First-principles data

When tetragonal intermetallic Ir3RhAl4 (space group I4/mmm) is calculated with r2SCAN meta-GGA, the lattice constant a is 4.228 Å, the lattice constant c is 11.96 Å, the density is 12.23 g/cm³, the mean distance to the nearest neighbour is 2.586 Å and the shortest distance between two atoms is 2.583 Å. When Ru(Ta) in rhombohedral Ba2BiTaO6 (1 in 4) is calculated with r2SCAN meta-GGA, the lattice constant a is 6.068 Å, the lattice constant c is 14.70 Å, the mean distance from the doped site to its 6 nearest neighbours is 1.973 Å and the change in volume per atom is -0.950 %. When Pd(Co) in inverse Heusler Fe2CoGe (1 in 8) is calculated with DFT (PBEsol), the lattice constant a is 5.664 Å, the mean distance from the doped site to its 8 nearest neighbours is 2.530 Å and the change in volume per atom is 1.908 %. When Sn substituting for Hf in HfO2 (space group Pca21) (1 in 8) is calculated with HSE06 hybrid DFT, the lattice constant a is 5.274 Å, the lattice constant b is 5.027 Å, the lattice constant c is 5.069 Å, the mean distance from the doped site to its 7 nearest neighbours is 2.154 Å and the change in volume per atom is 0.552 %. We ran DFT (PBEsol) on trigonal intermetallic MnIr3Al2 (space group P-3m1) and found that its lattice constant a is 4.231 Å, its lattice constant c is 5.187 Å, its density is 14.16 g/cm³, its mean distance to the nearest neighbour is 2.581 Å and its shortest distance between two atoms is 2.575 Å. We ran HSE06 hybrid DFT on Y(W) (6-fold site) in triclinic La2W2O9 (1 in 4) and found that its lattice constant a is 6.841 Å, its lattice constant b is 7.550 Å, its lattice constant c is 7.445 Å, its mean distance from the doped site to its 6 nearest neighbours is 2.250 Å and its change in volume per atom is 0.657 %. We ran r2SCAN meta-GGA on Ti5Nb2Au (space group I4/mmm) and found that its lattice constant a is 6.447 Å and its lattice constant c is 6.511 Å. When W substituting for Cu in chalcopyrite CuInSe2 (space group I-42d) (10% W) is calculated with r2SCAN meta-GGA, the lattice constant a is 5.840 Å, the lattice constant c is 11.74 Å, the mean distance from the doped site to its 4 nearest neighbours is 2.421 Å and the change in volume per atom is 1.912 %. When rhombohedral intermetallic Sc4Rh2CuZn (space group R-3m) is calculated with r2SCAN meta-GGA, the lattice constant a is 4.592 Å, the lattice constant c is 22.50 Å, the density is 6.241 g/cm³, the mean distance to the nearest neighbour is 2.785 Å and the shortest distance between two atoms is 2.772 Å. We ran r2SCAN meta-GGA on Si substituting for In in CuInSnS4 (space group Imma) (1 in 4) and found that its lattice constant a is 7.387 Å, its lattice constant b is 7.379 Å, its lattice constant c is 10.44 Å, its mean distance from the doped site to its 6 nearest neighbours is 2.388 Å and its change in volume per atom is -2.280 %. We ran r2SCAN meta-GGA on Mn(Mg) (next to 10 Al and 2 Mg) in orthorhombic intermetallic Mg3Al13 (space group Amm2) (1 in 6) and found that its lattice constant a is 8.059 Å, its lattice constant b is 8.145 Å, its lattice constant c is 8.135 Å, its mean distance from the doped site to its 12 nearest neighbours is 2.829 Å and its change in volume per atom is -1.689 %. We ran HSE06 hybrid DFT on trigonal lithium calcium gallium fluoride (LiCaGaF6) (space group P312) and found that its lattice constant a is 5.096 Å, its lattice constant c is 4.912 Å, its density is 3.469 g/cm³, its mean distance to the nearest neighbour is 1.953 Å and its shortest distance between two atoms is 1.896 Å. We ran r2SCAN meta-GGA on Al substituting for Si in Sc7Si2Te2 (space group Imm2) (1 in 6) and found that its lattice constant a is 4.027 Å, its lattice constant b is 13.80 Å, its lattice constant c is 8.847 Å, its mean distance from the doped site to its 9 nearest neighbours is 2.936 Å and its change in volume per atom is 0.876 %. When C(N) (site 2 of 3) in trigonal scandium indium nitride (ScIn5N6) (space group P31m) (1 in 18) is calculated with r2SCAN meta-GGA, the lattice constant a is 6.154 Å, the lattice constant c is 5.703 Å, the mean distance from the doped site to its 4 nearest neighbours is 2.204 Å and the change in volume per atom is 0.617 %. When Pb(Sn) in tetragonal silver manganese tin sulfide (Ag2MnSnS4) (space group I-42m) (1 in 4) is calculated with DFT (PBEsol), the lattice constant a is 5.594 Å, the lattice constant c is 11.57 Å, the mean distance from the doped site to its 4 nearest neighbours is 2.677 Å and the change in volume per atom is 0.418 %. When monoclinic intermetallic Zn25Cd2 (space group C2/m) (close pair) is calculated with r2SCAN meta-GGA, the lattice constant a is 13.60 Å, the lattice constant b is 7.864 Å, the lattice constant c is 9.755 Å and the shortest distance between the two Cd atoms is 2.703 Å. When hexagonal tantalum indium boride (Ta3InB2) (space group P6_3/mmc) is calculated with r2SCAN meta-GGA, the lattice constant a is 3.268 Å and the lattice constant c is 19.44 Å. We ran r2SCAN meta-GGA on Ge substituting for As in Ba2Ca2As2O (space group I4/mmm) (1 in 10) and found that its lattice constant a is 4.732 Å, its lattice constant c is 16.93 Å, its mean distance from the doped site to its 9 nearest neighbours is 3.342 Å and its change in volume per atom is 0.447 %. We ran r2SCAN meta-GGA on Mn(Pt) in tetragonal intermetallic PtPdCuSn (space group I-4m2) (1 in 8) and found that its lattice constant a is 4.065 Å, its lattice constant c is 7.478 Å, its mean distance from the doped site to its 12 nearest neighbours is 2.784 Å and its change in volume per atom is 0.191 %. When triclinic barium tin niobium oxide (BaSnNb2O8) (space group P-1) is calculated with HSE06 hybrid DFT, the lattice constant a is 9.193 Å, the lattice constant b is 5.975 Å and the lattice constant c is 7.726 Å. We ran HSE06 hybrid DFT on cubic SrSnO3 (space group Pm-3m) and found that its lattice constant a is 4.060 Å, its density is 6.312 g/cm³, its mean distance to the nearest neighbour is 2.198 Å and its mean distance from Sn to its 6 nearest neighbours is 2.030 Å. When SrSnO3 (perovskite, Pnma) is measured, the density is 6.434 g/cm³ (from unit-cell volume). We ran r2SCAN meta-GGA on tetragonal strontium iridium nitride (Sr2IrN2) (space group I4/mmm) and found that its lattice constant a is 3.904 Å, its lattice constant c is 12.51 Å, its density is 6.888 g/cm³, its mean distance to the nearest neighbour is 2.149 Å and its shortest distance between two atoms is 1.845 Å. We ran r2SCAN meta-GGA on Na(Ge) in stannite Cu2ZnGeSe4 (1 in 4) and found that its lattice constant a is 5.571 Å, its lattice constant c is 11.42 Å, its mean distance from the doped site to its 4 nearest neighbours is 2.673 Å and its change in volume per atom is 1.726 %. We ran r2SCAN meta-GGA on Zr(Ca) in monoclinic calcium yttrium scandium selenide (CaYSc2Se4) (space group P2/m) (1 in 4) and found that its lattice constant a is 6.887 Å, its lattice constant b is 3.975 Å, its lattice constant c is 6.862 Å, its mean distance from the doped site to its 6 nearest neighbours is 2.838 Å and its change in volume per atom is -1.166 %.